Sc2OsRh (Fm-3m), (110) face / DFT-r2SCAN / surface energy 2.1 J/m²
pyrochlore yttrium dititanate, (100) face / DFT-r2SCAN / surface energy 1.8 J/m²
Re4CoB (I422), (211) face, spin-unpolarized / DFT-r2SCAN / surface energy 3.1 J/m²
YMgPt2 (Fm-3m), (331) surface / DFT-r2SCAN / surface energy 1.2 J/m²